{"formula": "CaSnO3", "sg": "Pnma", "case": "(001) surface, 11.2 Å film", "xc": "rigid-ion Morse (force field)", "surface energy [J/m2]": 1.78}